First-principles data

We ran r2SCAN on Mg2GaGe [Amm2] and found that its ΔHf is -0.2 eV atom⁻¹. When InSnO3 [P-31m] is calculated with HSE06+D3(BJ), the ΔHf is -1.5 eV atom⁻¹. When tetragonal ordered K0.5Na0.5GaSi [P4mm] is calculated with PET-OMat-S (machine-learned potential), the ΔHf is 0.0 eV atom⁻¹. When rhombohedral ordered In0.8Ga0.2As0.6Sb0.4 [R3m] is calculated with LDA (remark: doubtful: it includes the strain energy of another functional's geometry), the ΔHf is -0.1 eV atom⁻¹. When rhombohedral V2GaC [R-3m] is calculated with RPA@r2SCAN, the ΔHf is -0.5 eV atom⁻¹. When trigonal ReFePd [P3m1] is calculated with HSE06 (remark: not the ground state; doubtful), the ΔHf is 0.8 eV atom⁻¹. We ran PBEsol on tetragonal ScAl2Si [I4/mmm] and found that its ΔHf is -0.5 eV atom⁻¹. We ran PBEsol on trigonal Nb2W2MoC5 [P3m1] and found that its ΔHf is -0.2 eV atom⁻¹. We ran MACE-MPA-0 (machine-learned potential) on rhombohedral ScAgSSe [R-3m] and found that its ΔHf is -1.1 eV atom⁻¹. When tetragonal AgGaSiSe4 [I-4] is calculated with PET-MAD-S 1.6 (machine-learned potential), the ΔHf is -0.5 eV atom⁻¹. We ran HSE06 on Zr2Ti2CoIrSi4 [C222] and found that its ΔHf is -0.8 eV atom⁻¹. When tetragonal Ti2TaVGe2 [P-4m2] is calculated with r2SCAN, the ΔHf is -0.6 eV atom⁻¹.